Calculated properties

* Ba5Ag2 (100) surface [C2/c], Ba-terminated, with Ag beneath: r2SCAN specific surface energy 0.36 J/m²
* 4M-YSeF (100) surface, F-terminated, with Y beneath: r2SCAN specific surface energy 0.90 J/m²
* SrAu2Al (101) surface [Pnma], Sr-terminated, with Au beneath: r2SCAN specific surface energy 0.95 J/m²
* Hg2Cd [I4/mmm], (001) surface, ending in Hg over Cd: r2SCAN specific surface energy 0.62 J/m²
* LaIr2GaP (112) surface [P4/nmm], P-terminated, with Ir beneath: r2SCAN specific surface energy 0.96 J/m²
* CsHSO4 [P21/c], (010) surface, ending in H over half a plane of O, O and CsS: r2SCAN specific surface energy 0.22 J/m²
* Sc8RhPd2 (010) surface [C2/m], Sc8RhPd2-terminated, with Sc8RhPd2 beneath: r2SCAN specific surface energy 1.40 J/m²
* CoPd2Te2 (010) surface [Ibam], Te-terminated, with Pd beneath: r2SCAN specific surface energy 0.29 J/m²
* MgZrN2 (001) surface [I41/amd], N-terminated, with MgZr beneath: r2SCAN specific surface energy 1.30 J/m²
* YCu2Sn2 (100) surface [P4/nmm], YCu2Sn2-terminated, with YCu2Sn2 beneath: r2SCAN specific surface energy 0.96 J/m²
* Y2Ir5B4 (111) surface [Fmmm], terminated by a half layer of Ir, with Y beneath: r2SCAN specific surface energy 2.25 J/m²
* BaIn2As2 (10-1) surface [P2/m], In-terminated, with In and In beneath: r²SCAN+rVV10 specific surface energy 0.97 J/m²
* 2H-TaSe2 [P63/mmc], (0001) surface, ending in Se over Ta: r²SCAN+rVV10 specific surface energy 0.18 J/m²
* Sc2GeS4 [Pnma], (100) surface, ending in S over Ge: r2SCAN specific surface energy 0.38 J/m²
* KAgSe [P4/nmm], (100) surface, ending in KAgSe over KAgSe: r²SCAN+rVV10 specific surface energy 0.52 J/m²
* MgSn2O3 [Pnma], (101) surface, ending in Sn over O: r2SCAN specific surface energy 0.52 J/m²
* Y3Ga9Al2 (011) surface [Immm], terminated by a half layer of Ga, with Ga and Y beneath: r2SCAN specific surface energy 0.76 J/m²
* dolomite-type SrSn(BO3)2 (0001) surface [R-3], terminated by a half layer of Sr, with BO3 beneath: r2SCAN specific surface energy 1.06 J/m²
* Heusler Rh2CuSn [Fm-3m], (100) surface, ending in half a plane of Rh over CuSn: r2SCAN specific surface energy 2.19 J/m²
* Ba2LaRuO6 [C2/m], (001) surface, ending in half a plane of La over O: r2SCAN specific surface energy 1.23 J/m²
* InAlN2 [Pmc21], (110) surface, ending in InAlN2 over InAlN2: r2SCAN specific surface energy 1.73 J/m²
* D03 Fe3Ga (110) surface [Fm-3m], Fe3Ga-terminated, with Fe3Ga beneath: r2SCAN specific surface energy 1.87 J/m²
* Bi2MnSe4 [C2/m], (31-2) surface, ending in Se over Bi: r²SCAN+rVV10 specific surface energy 0.45 J/m²
* CuInS2 (010) surface [Pna21], S-terminated, with CuIn beneath: r2SCAN specific surface energy 0.50 J/m²
* Ca3Al2Si2 (013) surface [Immm], Ca-terminated, with Al beneath: r2SCAN specific surface energy 0.96 J/m²
* AlVMoO7 [Pnma], (010) surface, ending in half a plane of O over half a plane of O, AlVMoO3, 2 O, 2 O and AlVMoO3: r2SCAN specific surface energy 0.79 J/m²
* L12 ScAl3 [Pm-3m], (110) surface, ending in half a plane of Al over ScAl: r2SCAN specific surface energy 1.56 J/m²
* gamma-TeO2 (010) surface, Te-terminated, with O beneath: r2SCAN specific surface energy 0.39 J/m²
* Sn2IF3 [Cmcm], (100) surface, ending in Sn2IF3 over Sn2IF3: r2SCAN specific surface energy 0.18 J/m²
* ordered Ca3As1.5P0.5 (001) surface [P21/c], terminated by a half layer of Ca2As2, with 2 Ca, AsP, 2 Ca and Ca2As2 beneath: r²SCAN+rVV10 specific surface energy 1.14 J/m²
* Ba2CrNbO6 (11-22) surface [P63/mmc], terminated by O (out of BaO3), with a half layer of BaO, O, Nb, BaO2 (out of BaO3), Cr, BaO3, Cr, BaO3, Nb, O, BaO, O, Nb, BaO3 and Cr beneath: r²SCAN+U specific surface energy 1.35 J/m²
* SrCa3Cu (001) surface [P21/m], Sr-terminated, with Ca beneath: r2SCAN specific surface energy 0.38 J/m²